Simulation summary

Within r2SCAN meta-GGA, Sr4ZrO6 (R-3c) is found to have a formation energy of -3.19 eV/atom.